Calculated properties

At the HSE06 level, Sn substituting for Si in CaPd2GeSi (I4mm) (1 in 5) shows a N(E) within ~0.4 eV of EF of 0.362 states/eV per atom.
According to r2SCAN, a (100) slab of TlAgI2 (No. 140) (8.2 Å film) has a theoretical smallest valence-to-conduction band gap at the same k-point of 2.023 eV.
At the HSE06 level, the (010) surface of PtSTe (P21/m) (13.6 Å film) shows a N(E) within ~0.2 eV of EF of 0.202 states/eV per atom.
At the r2SCAN+SOC level, the neutral V_{Pt} defect in Al6PtY2Ge4 (No. 166) (52-atom cell, from the pure elements) (remark: doubtful: it includes the strain energy of another functional's geometry) shows a formation energy of 5.02 eV.
According to optB88-vdW, AuIrRh2Mg4 (No. 12) has a N(E) within ~0.4 eV of EF of 0.378 states/eV per atom.
At the r2SCAN level, the neutral V_{Zr} defect in Pt2CoZr (No. 139) (36-atom cell) shows a mean outward NN displacement Δr around the defect of -0.062 Å and a maximum host-atom displacement Δr_max of 0.068 Å.
At the r2SCAN level, the neutral V_{Ge} defect (4-fold site) in Ga4ZnSr2Ge3 (No. 115) (40-atom cell) shows a mean outward NN displacement Δr around the defect of -0.076 Å and a maximum host-atom displacement Δr_max of 0.086 Å.
According to r2SCAN, CoTaHf3Zr (No. 44) has a N(E) within ~0.4 eV of EF of 0.875 states/eV per atom, a spin polarization around the Fermi energy of -2.03 % and a max. atomic spin moment ms of 1.382 μB.
According to r2SCAN, Ni4Pt4Co5 (No. 87) has a magnetic moment of 1.10 μB/atom.
At the r2SCAN level, GdNiAl (P-62m) shows an incompressibility of 94 GPa.
According to PET-OMat-S (machine-learned potential), a (110) slab of InZnCaBa (No. 216) (13.9 Å film) has a surface energy σ of 0.39 J m⁻².
At the HSE06 level, the Al_{Sn} defect (site 2 of 3) in SnGe (No. 2) (1 in 12) shows a N(E) within ~0.4 eV of EF of 0.165 states/eV per atom.